DFT results

| Crystal | Symmetry | Case | Method | Remark | Result |
|---|---|---|---|---|---|
| Na2Tl3Br5 | C2/m | - | GAM | doubtful | average electron effective mass 0.48 mₑ |
| Ti2Mo2S7Te | P3m1 | Bi replacing Ti (3-fold site), site fraction 1/8 | rVV10 | - | substitutional energy 4.11 eV |